Calculations on TaBr5 + GeH3 → TaBr4 + GeH3Br (abstraction, gas phase) with r²SCAN-D4//ωB97X-D3(BJ) (remark: the same calculation in ωB97M-V missed its lab check on transition metals' reaction enthalpies; strong spin-orbit coupling is left out) yield a reaction enthalpy at 298 K of -62.0 kJ/mol.

Calculations on the gas-phase reaction MoCl4F + HF → MoCl3F2 + HCl with ωB97X-D3(BJ) yield a Mo-Cl distance (reacting bond in the first reactant) of 2.28 Å, a Mo-Cl Mayer bond order (reacting bond in the first reactant) of 1.11, a Hirshfeld charge on the Mo in the first reactant of 0.75 e, a H-F distance (reacting bond in the second reactant) of 0.93 Å and a H-F Mayer bond order (reacting bond in the second reactant) of 0.97.

With DFT-HSE06, we obtain for a boron–vacancy defect pair (B_Mg–V_Mg) in rock salt magnesia (q = 0, S = 1/2, approximate Cs symmetry) (remark: HSE06, which gave the structure, may spread the hole too far) a net spin on all the B atoms of 0.00 electrons, a net spin on all the Mg atoms of -0.02 electrons and a net spin on all the O atoms of 1.02 electrons.

Calculations on Hf diffusion along the Σ11 [1-10] symmetric tilt boundary with a (113) boundary plane in fcc Ir with RPBE (remark: the same calculation in r2SCAN missed its lab check) yield an energy of the substitutional Hf above the most stable state of Hf there of 0.00 eV and an energy of the pair of substitutional Hf and a vacancy on Ir sites above the most stable state of Hf there of 0.75 eV.

Calculations on rhenium at the silicon position (Re_Si) in zinc blende Si0.5Ge0.5 (ordered phase of the alloy, minimum-energy defect configuration at each q) with DFT-r2SCAN (remark: not checked against measurements) yield a lowest principal value of the elastic dipole (positive if it expands the crystal) (charge 0) of 1.3 eV, a middle principal value of the elastic dipole (positive if it expands the crystal) (charge 0) of 1.3 eV and a highest principal value of the elastic dipole (positive if it expands the crystal) (charge 0) of 2.6 eV.

Calculations on the band of the O-H stretch of OH bonded to Zn (one mode per cell) at the reacting site before the step Zn-O-H* + HfCl4 → Zn-O-HfCl3* + HCl (earlier: ZnMe2 binds at O-H and loses Me as CH4, then H2O replaces the grafted group's Me with OH, releasing CH4) on α-cristobalite SiO2(101) with a single-silanol density of 4.9 nm⁻² (computational cell 1.6 nm² in area) with r²SCAN+rVV10 (remark: such values missed their lab check in r2SCAN+rVV10) yield a harmonic wavenumber of 3827 cm-1, an anharmonic wavenumber (Morse estimate) of 3640 cm-1 and a harmonic wavenumber with D in place of H of 2786 cm-1.

Calculations on a Ga atom (bonded to 4 O; 2.78 Å from the defect) at interstitial H (charge -1; as a hydroxyl; nearest metals Zn at 2.3 Å, Zn at 2.4 Å, In at 2.5 Å, Zn at 2.7 Å and Ga at 2.8 Å) in amorphous multicomponent oxide with In, Ga and Zn cations in a mole ratio of 5:1:3 with DFT-r2SCAN (remark: such values missed their lab check; a learned potential made the glass; the structure isn't a minimum in HSE06; it may ionize in a larger cell; metals trap two of the electrons, and in HSE06 such forms are almost never as stable as charge +1; includes a lasting rearrangement of the glass) yield a quadrupole coupling C_Q of ⁷¹Ga of 8.0 MHz and a field-gradient asymmetry η of 0.47.

With DFT-r2SCAN, we obtain for an O atom (bonded to 1 In and 2 Ga; 2.86 Å from the defect) at interstitial H (charge -1; as a hydroxyl; nearest metals Ga at 2.4 Å, Ga at 2.7 Å, Ga at 2.7 Å, Zn at 2.7 Å and Zn at 2.7 Å) in amorphous In-Ga-Zn oxide (In:Ga:Zn = 1:3:2) (remark: such values missed their lab check; a learned potential made the glass; metals trap two of the electrons, and in HSE06 such forms are almost never as stable as charge +1; includes a lasting rearrangement of the glass) a quadrupole coupling C_Q of ¹⁷O of 6.03 MHz and a field-gradient asymmetry η of 0.41.